First-principles data

At the r2SCAN+U level, CuPtO2 (Pmna) shows an EFG V_zz (Cu) of -9.94 ×10²¹ V/m², a quadrupole asymmetry parameter for copper of 0.19, a magnitude of C_Q(Cu) of 52.9 MHz, a highest Cu NQR frequency of 26.6 MHz, an EFG V_zz (O) of 4.15 ×10²¹ V/m² and a quadrupole asymmetry parameter for oxygen of 0.60. At the DFT-r2SCAN level, PdAg (Fd-3m) shows a V/N of 15.9 Å³ per atom.